Computed values

| crystal | space group | case | functional | remark | surface formation energy [J m⁻²] | measured |
|---|---|---|---|---|---|---|
| SrAlGeH | P3m1 | (01-11) surface | r²SCAN | may be polar | 1.08 | - |
| Lu4ZrN4 | C2/m | (20-1) surface | r²SCAN | - | 1.87 | - |
| (110) TiCo6Al surface | Fm-3m | - | r²SCAN | - | 2.53 | - |
| (120) Al2O3 surface | Pna21 | - | r²SCAN | - | 1.85 | Al2O3 (phase not stated): mean surface energy 0.905 J/m² (polycrystal) |
| Ac6AgS4 | I4/mmm | (001) surface | r²SCAN+rVV10 | - | 0.72 | - |
| (100) TaW2Co2NiB3 surface | Pnma | non-spin-polarized | r²SCAN | - | 3.92 | - |
| (311) Ta4Ir2N surface | Fd-3m | - | r²SCAN | - | 2.71 | - |
| NaLa2SbO6 | P21/c | (11-3) surface | r²SCAN+U | - | 1.13 | - |
| (10-4) ZnGaAl2SiN5 surface | P21 | - | r²SCAN | - | 2.13 | - |
| (110) Ni(BF4)F surface | I-4 | - | r²SCAN+U | - | 0.36 | - |
| (110) Ag12PbMg5Ge6Se24 surface | C2 | - | r²SCAN | - | 0.41 | - |
| (30-31) TaPd3 surface | P63/mmc | - | LDA | - | 2.39 | - |
| (110) TbCuS2 surface | P21/c | - | r²SCAN+rVV10 | - | 0.91 | - |
| Sc5Hg2B8 | P-3m1 | (0001) surface | r²SCAN | - | 0.73 | - |
| (001) Sc2Hf8Sn2N9 surface | P4/mmm | - | r²SCAN | - | 0.90 | - |
| CaSnSeS | R3m | (0001) surface | r²SCAN+rVV10 | may be polar | 1.72 | - |
| (111) Na6MgCd8Al8P16 surface | P1 | - | r²SCAN | - | 0.58 | - |
| (201) CaLuCuS3 surface | Pnma | - | r²SCAN | - | 0.75 | - |
| (10-12) NiAl2GeO6 surface | P-3m1 | - | r²SCAN+U | - | 1.33 | - |
| (0001) Ti6AlGe surface | P-6m2 | - | r²SCAN | - | 2.05 | - |
| (110) ZnZr8N4 surface | I4/m | - | r²SCAN | - | 1.85 | - |
| (210) BeIn2O4 surface | Pnma | - | r²SCAN | - | 1.45 | - |
| (231) TaNb11Si11B surface | Amm2 | - | r²SCAN | - | 1.51 | - |
| (01-1) GdCd5AlSn5Sb3As9 surface | P1 | - | r²SCAN | may be polar | 0.59 | - |
| (100) CaC2O4 surface | Pmna | - | r²SCAN | - | 0.27 | - |
| Zr4SnB2N2 | P63mc | (10-12) surface | PBEsol | - | 2.20 | - |
| (11-20) Pt2MoP7F24 surface | R3m | - | r²SCAN+rVV10 | - | 0.11 | - |
| (0001) Ca3AuI5 surface | P-3m1 | - | r²SCAN+rVV10 | - | 0.09 | - |
| Sr4Sb2Te | I-42d | (211) surface | r²SCAN+rVV10 | perhaps lowered by a distortion | 0.73 | - |
| (001) SbAs3Se6 surface | P21/m | - | r²SCAN+rVV10 | - | 0.20 | - |
| (021) ScPtGa2 surface | Cmcm | - | r²SCAN | - | 1.52 | - |
| (100) Ge29Se27 surface | Cm | - | r²SCAN+D4 | - | 0.15 | - |